DFT results

Formula  Symmetry  System  Theory  Remark  Result
YBiSe  P4/nmm  -  MACE-MPA-0 (machine-learned potential)  -  GH 28.04 GPa; VRH-averaged elastic modulus E 73.43 GPa; C11 116.2 GPa; C12 68.64 GPa; C13 27.29 GPa; C33 108.2 GPa
Ba₃Au(110) surface  Cmcm  8.4-Å-thick slab  r²SCAN+rVV10  -  work function Φ 2.36 eV
Ba₃Ti₂MnO₉  P3̄m1  neutral point defect V_O (next to 1 Mn and 1 Ti), 30-atom simulation cell  r2SCAN meta-GGA  -  total spin magnetic moment of the cell 8 μ_B; maximum spin magnetic moment on a single atom 3.321 μ_B
Nb₆WIr  Amm2  point defect Sn_Nb (site 2 of 4), with 16.7% tin  r2SCAN meta-GGA  -  lattice parameter along the a axis 4.451 Å; unit-cell parameter b 7.054 Å; c-axis length 8.910 Å; average bond length at the dopant site (8 nearest neighbors) 2.881 Å; ΔV/V (per-atom volumes) 2.510 %
TaNb6Co6  R-3m  -  PET-OMat-S (machine-learned potential)  -  bulk modulus 189 GPa
CsLaSTe  R3m  neutral point defect V_Te, 28-atom cell, μi = μi(pure element)  r²SCAN+rVV10  -  E_f 4.24 eV
NaCl-type scandium monosulfide  -  point defect B_S, 1 out of 16  TM  -  DOS within ~0.4 eV of EF 0.504 states/eV per atom
copper indium telluride (CuInTe₂)  R3m  neutral point defect V_In, 28-atom cell, μi = μi(pure element)  HSE06 hybrid DFT  doubtful: it includes the strain energy of another functional's geometry  E_f 2.21 eV